{"compound": "o-HfO2", "space_group": "Pca2_1", "system": "La_Hf–Y_Hf pair, charge -1, spin 1/2, about C1 symmetry", "method": "PBEsol on HSE06 geometries", "remark": "this charge is never the stable one; the electron may be partly the host's own", "net spin magnetization summed over all Hf sites [electrons]": -0.01, "net spin magnetization summed over all La sites [electrons]": 0.04, "net spin magnetization summed over all O sites [electrons]": 0.97, "net spin magnetization summed over all Y sites [electrons]": 0.00}